Computed values

We ran PBEsol on the (11$\bar{2}$0) facet of LaGa$_{2}$Ge$_{2}$ (P$\bar{3}$m1, no. 164) (6.6 Å slab) and found that its density of states within about 0.2 eV of the Fermi level is 0.308 states/eV per atom.
We ran HSE06 on the (100) facet of Zr$_{6}$B$_{2}$CS$_{3}$ (C2/m, no. 12) (22.5 Å slab) and found that its density of states within about 0.2 eV of the Fermi level is 0.254 states/eV per atom.
When the (100) surface of ScFeSi (P4/nmm) (11.7 Å film) is calculated with r2SCAN (remark: doubtful), the density of states within about 0.2 eV of the Fermi level is 0.616 states/eV per atom, the spin polarisation near the Fermi level is -17.56 % and the largest spin moment on one atom is 2.424 μB.
When the (10$\bar{1}$0) facet of Mg$_{4}$Pt$_{2}$PdAu (R$\bar{3}$m, no. 166) (6.5 Å slab) is calculated with r²SCAN+SOC, the density of states within about 0.2 eV of the Fermi level is 0.321 states/eV per atom.
When a nanosheet of Hf$_{3}$V$_{2}$S$_{10}$ (C2/m, no. 12) (N = 2 layers) is calculated with r²SCAN+D3(BJ), the density of states within about 0.2 eV of the Fermi level is 0.311 states/eV per atom, the spin polarisation near the Fermi level is 89.78 % and the largest spin moment on one atom is 1.180 μB.
When Hf$_{5}$Fe$_{4}$Cu (P4/mmm, no. 123) is calculated with PBEsol, the density of states within about 0.2 eV of the Fermi level is 0.497 states/eV per atom.
We ran LDA on MnAsSe$_{4}$ (C2/m, no. 12) and found that its density of states within about 0.2 eV of the Fermi level is 0.380 states/eV per atom, its spin polarisation near the Fermi level is 20.50 % and its largest spin moment on one atom is 2.663 μB.
We ran r2SCAN on Pd$_{2}$Te (I4/mmm, no. 139) and found that its density of states within about 0.2 eV of the Fermi level is 0.472 states/eV per atom and its mean Fermi velocity is 7.858 10⁵ m/s.
We ran MS-B86bl on the (001) facet of In$_{3}$Se$_{2}$S$_{2}$ (C2/m, no. 12) (13.3 Å slab) and found that its density of states within about 0.2 eV of the Fermi level is 0.203 states/eV per atom.
We ran PBEsol on a (100)-cut slab of V$_{6}$Mo (thickness ≈ 9 Å, indexed as {332} in the underlying cubic cell, Ta substituted for the outermost V) and found that its density of states within about 0.2 eV of the Fermi level is 1.321 states/eV per atom.
We ran HSE06 on Ca$_{2}$Ni (Cmcm, no. 63) and found that its density of states within about 0.2 eV of the Fermi level is 0.507 states/eV per atom.
We ran MS-B86bl on CrIrGa$_{2}$ (Fm$\bar{3}$m, no. 225) and found that its density of states within about 0.2 eV of the Fermi level is 0.421 states/eV per atom, its mean Fermi velocity is 3.431 10⁵ m/s, its spin polarisation near the Fermi level is 47.14 % and its largest spin moment on one atom is 3.157 μB.
When the (10-10) surface of TaAl (P63/mmc) (12.6 Å film) is calculated with TM, the density of states within about 0.2 eV of the Fermi level is 0.572 states/eV per atom.
When a (110) film of VNi5 (about 9 Å thick ({311} on the underlying cubic axes)) is calculated with r2SCAN, the density of states within about 0.2 eV of the Fermi level is 0.996 states/eV per atom.
We ran LDA on Nb$_{2}$W$_{2}$Mo (Fmm2, no. 42) and found that its density of states within about 0.2 eV of the Fermi level is 0.546 states/eV per atom.
We ran MS-PBEl on Pt2PdGe4 (R-3m) and found that its density of states within about 0.2 eV of the Fermi level is 0.333 states/eV per atom.
When the (100) surface of Ca2Ni2Ge (C2/c) (8.9 Å film) is calculated with MVS (remark: doubtful), the density of states within about 0.2 eV of the Fermi level is 0.529 states/eV per atom.
We ran AM05 on the (100) facet of Ag$_{8}$Al (I4/mmm, no. 139) (12.8 Å slab) (remark: doubtful) and found that its density of states within about 0.2 eV of the Fermi level is 0.279 states/eV per atom.
We ran PBEsol on a (0001)-cut slab of NbNi$_{3}$ (around 13 angstroms thick, outermost niobium swapped out for vanadium) and found that its density of states within about 0.2 eV of the Fermi level is 0.743 states/eV per atom, its spin polarisation near the Fermi level is 36.53 % and its largest spin moment on one atom is 0.768 μB.
We ran r²SCAN+rVV10 on the (11$\bar{2}$0) facet of NiCuAl$_{2}$ (R3m, no. 160) (8.2 Å slab) and found that its density of states within about 0.2 eV of the Fermi level is 0.515 states/eV per atom.
When a (101)-cut slab of PtGaSi (thickness ≈ 10 Å, indices referred to the ordered cell) is calculated with HSE06 (remark: doubtful), the density of states within about 0.2 eV of the Fermi level is 0.397 states/eV per atom.
When V$_{3}$S$_{4}$ (C2/m, no. 12) is calculated with PBEsol+SOC (remark: not the ground state), the density of states within about 0.2 eV of the Fermi level is 0.538 states/eV per atom, the largest spin moment on one atom is 1.464 μB and the largest orbital moment on one atom, in size is 0.019 μB.
When the (0001) surface of Rh7Co2 (P-31m) (12.8 Å film) is calculated with PBEsol (remark: not the ground state), the density of states within about 0.2 eV of the Fermi level is 1.478 states/eV per atom, the spin polarisation near the Fermi level is -5.06 % and the largest spin moment on one atom is 1.866 μB.
When the (010) surface of CoCuInBi (Pmc21) (11.0 Å film) is calculated with PBEsol, the density of states within about 0.2 eV of the Fermi level is 0.775 states/eV per atom.